Computed values

* ordered HgSe0.75S0.25 in P-43m, no. 215: PBEsol D_calc 7.895 g/cm3, mean nearest-neighbour distance 2.603 Å, cell parameter a 6.085 Å, average of the 4 shortest interatomic distances from the Hg site 2.636 Å
* ordered Ga1.5Al0.5O3 in Cm, no. 8: PBE (remark: doubtful: it includes the strain energy of another functional's geometry) heat of formation -2.09 eV per atom
* SnTiBa2O6 in P4/mmm, no. 123, +1.2% uniaxial deformation along [001]: HSEsol calculated bandgap energy 3.07 eV
* NiNaS2 in C2/c, no. 15, at the lattice parameters of NaNiSe2: LAK DOS within ~0.2 eV of E_F 0.583 states/eV per atom